First-principles data

| formula | symmetry | case | functional | result |
|---|---|---|---|---|
| Cu₈YCa₉O₁₆Cl₄ | Cmmm, No. 65 | - | r2SCAN+rVV10 | net magnetization 0.00 Bohr magnetons per atom |
| Re₄Ta₄C | P4/mmm, No. 123 | (111) face | r2SCAN meta-GGA | E_surf 3.28 J/m² |
| SeO2 | I4/m | - | r2SCAN+rVV10 | net magnetization 0.00 Bohr magnetons per atom |
| Li2Ag8Be5Ge4SiS20 | I-4 | - | a fit to the RPA's screening (on r2SCAN's bands) | screening wave vector 1.27 Å⁻¹ |
| La15RuO16Se4S8 | Pmm2 | - | r2SCAN meta-GGA | mean atomic volume 20.4 Å³ per atom |
| KAcMnWO6 | Pc | - | HSE06 hybrid DFT | net magnetization 0.00 Bohr magnetons per atom |
| Pt₇Rh₉Ta₄ | Pmm2, No. 25 | (001) face | r2SCAN meta-GGA | E_surf 2.01 J/m² |
| Mg3AsN | P63/mmc | - | r2SCAN+rVV10 | calculated band gap 1.69 eV |